DFT results

r²SCAN+rVV10 gives MnPtSe4 (C2/m, #12) a formation energy of -0.5 eV/atom.
r²SCAN+rVV10 gives PbY2I2 (P-3m1) a formation energy of -1.3 eV/atom.
r²SCAN+U+rVV10 gives K2Cu(C2O4)2·4H2O (P21/c, #14) a formation energy of -1.3 eV/atom.
r²SCAN+U gives Ra2CoF6 (I4/mmm, #139) a formation energy of -3.5 eV/atom.
r²SCAN gives Ru5GeSi4 (P4/mmm) a formation energy of -0.6 eV/atom.
r²SCAN+rVV10 predicts that KIrCl6 (C2/c, #15) has a formation energy of -1.0 eV/atom.
r²SCAN gives La4In5 (P63/mcm) a formation energy of -0.6 eV/atom.
r²SCAN+U gives Cu3ZnNi4O12 (Im-3, #204) a formation energy of -0.8 eV/atom.